DFT results

Compound & System & Theory & Remark & Result \\
\hline
(0001)-oriented crystalline SiO$_2$ (α-quartz) with 9.7 geminal surface hydroxyls per nm² & N atom (in C3H10N, which has no bond to the surface; bonded to 2 H and 2 C; donating 2 H bonds to O) of reacted HNEtMe (turned into C3H10N (with H from the slab, with no bond to the surface)), coverage 0.70 per nm² & PBEsol ΔSCF on r²SCAN+rVV10 geometries & not checked against measurements; other products may be lower & core-level N 1s binding-energy shift (relative to N bonded to H and 2 C in gaseous HNEtMe) 1.94 eV \\
gallium nitride & Hf on the Ga site, charge +1, atom: N with 3 Ga at 1.97 Å and 1 Hf at 2.04 Å, 2.0 Å from the defect & PBEsol ΔSCF on r²SCAN geometries & such values missed their lab check & core-level N 1s binding-energy shift (relative to the perfect crystal) 0.42 eV \\
β-silicon nitride & B on the Si site next to the N vacancy, charge 0, on the N site with 3 Si at 1.73 Å, atom: N with 1 B at 1.47 Å and 2 Si at 1.76 Å, 1.5 Å from the defect & PBEsol ΔSCF on r²SCAN geometries & such values missed their lab check & core-level N 1s binding-energy shift (relative to the same site in the perfect crystal) 0.24 eV; core-level N 1s binding-energy shift (relative to the mean over N's sites in the perfect crystal) 0.33 eV \\
OH-terminated m-HfO$_2$($\bar{1}$11) (terminal OH: 2.3 nm⁻², bridging OH: 2.3 nm⁻²) & N atom (bonded to N) of intact adsorbed N2O, coverage 0.76 per nm² & PBEsol ΔSCF on r²SCAN+rVV10 geometries & not checked against measurements; less sure, as electrons probably drifted into a level that the hole pulls down & core-level N 1s binding-energy shift (relative to N bonded to N in gaseous N2O) -1.40 eV \\
pristine ruthenium (0001) substrate & N atom (in C8H24N4Ta; bonded to 2 C and Ta; N-C 1.44 Å, N-Ta 2.07 Å) of reacted Ta(NMe2)5 (split into C8H24N4Ta (on Ru) and C2H6N (on Ru)), coverage 0.99 per nm² & r²SCAN ΔSCF on r²SCAN+rVV10 geometries & not checked against measurements; other products may be lower; the hole is probably overscreened in this small cell; a charge-transfer final state, so the main line may lie higher & core-level N 1s binding-energy shift (relative to N bonded to 2 C and Ta in gaseous Ta(NMe2)5, the mean over its unlike such atoms, after adding the adsorbate-free surface's work function) 0.16 eV; final-state (screening) part of the N 1s shift (relative to N bonded to 2 C and Ta in gaseous Ta(NMe2)5, the mean over its unlike such atoms, after adding the adsorbate-free surface's work function) -1.61 eV \\